Computed values

Calculations on GaCaB3O7 [Cmme, orthorhombic] (for T = 300 K) with r2SCAN yield a wavenumber below which vibrational modes carry 50% of the heat current of 113 cm^-1 and a wavenumber below which vibrational modes carry 90% of the heat current of 501 cm^-1.
With r2SCAN+rVV10, we obtain for Ba3Al2P4 [C2/c] (at 600 K) a wavenumber below which vibrational modes carry 50% of the heat current of 33 cm^-1 and a wavenumber below which vibrational modes carry 90% of the heat current of 131 cm^-1.
With r2SCAN+rVV10, we obtain for ordered Cd0.5Zn0.5Te [R3m, rhombohedral] (for T = 300 K) a wavenumber below which vibrational modes carry 50% of the heat current of 32 cm^-1 and a wavenumber below which vibrational modes carry 90% of the heat current of 73 cm^-1.
With r2SCAN, we obtain for CaSiP2 [P4_12_12, tetragonal] (for T = 600 K) a wavenumber below which vibrational modes carry 50% of the heat current of 57 cm^-1 and a wavenumber below which vibrational modes carry 90% of the heat current of 188 cm^-1.
With r2SCAN, we obtain for Ga7BN8 [Cm, monoclinic] (for T = 300 K) a wavenumber below which vibrational modes carry 50% of the heat current of 92 cm^-1 and a wavenumber below which vibrational modes carry 90% of the heat current of 189 cm^-1.
With r2SCAN, we obtain for defect chalcopyrite HgAl2Se4 [I-4] (at 300 K) a wavenumber below which vibrational modes carry 50% of the heat current of 21 cm^-1 and a wavenumber below which vibrational modes carry 90% of the heat current of 80 cm^-1.
Calculations on HfLa2O5 [Pnma, orthorhombic] (for T = 600 K) with r2SCAN yield a wavenumber below which vibrational modes carry 50% of the heat current of 47 cm^-1 and a wavenumber below which vibrational modes carry 90% of the heat current of 141 cm^-1.
With r2SCAN, we obtain for SrRuOsO6 [P312] (at 300 K) a wavenumber below which vibrational modes carry 50% of the heat current of 63 cm^-1 and a wavenumber below which vibrational modes carry 90% of the heat current of 147 cm^-1.
Calculations on CaYbH2Cl2 [P4mm] (at 300 K) with r2SCAN yield a wavenumber below which vibrational modes carry 50% of the heat current of 55 cm^-1 and a wavenumber below which vibrational modes carry 90% of the heat current of 180 cm^-1.
With r2SCAN, we obtain for VCrMnSe4 [Cm, monoclinic] (for T = 600 K) a wavenumber below which vibrational modes carry 50% of the heat current of 55 cm^-1 and a wavenumber below which vibrational modes carry 90% of the heat current of 118 cm^-1.
With r2SCAN+U, we obtain for SnMnCaO4 [Imma, orthorhombic] (for T = 300 K) a wavenumber below which vibrational modes carry 50% of the heat current of 59 cm^-1 and a wavenumber below which vibrational modes carry 90% of the heat current of 194 cm^-1.
With r2SCAN, we obtain for CaLa2S4 [I-42d] (at 600 K) a wavenumber below which vibrational modes carry 50% of the heat current of 43 cm^-1 and a wavenumber below which vibrational modes carry 90% of the heat current of 133 cm^-1.
Calculations on La2BaO4 [Fd-3m, cubic] (for T = 600 K) with r2SCAN yield a wavenumber below which vibrational modes carry 50% of the heat current of 38 cm^-1 and a wavenumber below which vibrational modes carry 90% of the heat current of 109 cm^-1.
Calculations on ordered GaSb0.125As0.875 [F-43m, cubic] (for T = 300 K) with r2SCAN yield a wavenumber below which vibrational modes carry 50% of the heat current of 51 cm^-1 and a wavenumber below which vibrational modes carry 90% of the heat current of 113 cm^-1.
With r2SCAN, we obtain for CdP2O6 [C2/c, monoclinic] (for T = 300 K) a wavenumber below which vibrational modes carry 50% of the heat current of 37 cm^-1 and a wavenumber below which vibrational modes carry 90% of the heat current of 206 cm^-1.
Calculations on MoCrSe2S2 [P-6m2, hexagonal] (for T = 600 K) with r2SCAN+rVV10 yield a wavenumber below which vibrational modes carry 50% of the heat current of 93 cm^-1 and a wavenumber below which vibrational modes carry 90% of the heat current of 155 cm^-1.
With r2SCAN, we obtain for Ba2Ca(BO3)2 [C2/m] (at 300 K) a wavenumber below which vibrational modes carry 50% of the heat current of 51 cm^-1 and a wavenumber below which vibrational modes carry 90% of the heat current of 229 cm^-1.
With r2SCAN, we obtain for BiZnCa2N [P4/mmm, tetragonal] (for T = 600 K) a wavenumber below which vibrational modes carry 50% of the heat current of 59 cm^-1 and a wavenumber below which vibrational modes carry 90% of the heat current of 197 cm^-1.
Calculations on Sn3Ba4O10 [I4/mmm, tetragonal] (for T = 300 K) with r2SCAN yield a wavenumber below which vibrational modes carry 50% of the heat current of 65 cm^-1 and a wavenumber below which vibrational modes carry 90% of the heat current of 264 cm^-1.
With r2SCAN+U, we obtain for GaFeZnO4 [Imma, orthorhombic] (for T = 600 K) a wavenumber below which vibrational modes carry 50% of the heat current of 67 cm^-1 and a wavenumber below which vibrational modes carry 90% of the heat current of 183 cm^-1.
With r2SCAN+rVV10, we obtain for AlSb [P4_2/mnm, tetragonal] (for T = 300 K) a wavenumber below which vibrational modes carry 50% of the heat current of 50 cm^-1 and a wavenumber below which vibrational modes carry 90% of the heat current of 94 cm^-1.
With r2SCAN, we obtain for paracostibite CoSbS (for T = 300 K) a wavenumber below which vibrational modes carry 50% of the heat current of 67 cm^-1 and a wavenumber below which vibrational modes carry 90% of the heat current of 132 cm^-1.
With r2SCAN, we obtain for Rh3Mg2O8 [C2/m, monoclinic] (for T = 600 K) a wavenumber below which vibrational modes carry 50% of the heat current of 81 cm^-1 and a wavenumber below which vibrational modes carry 90% of the heat current of 190 cm^-1.
With r2SCAN, we obtain for AlRhFeTi [F-43m, cubic] (for T = 600 K) a wavenumber below which vibrational modes carry 50% of the heat current of 140 cm^-1 and a wavenumber below which vibrational modes carry 90% of the heat current of 266 cm^-1.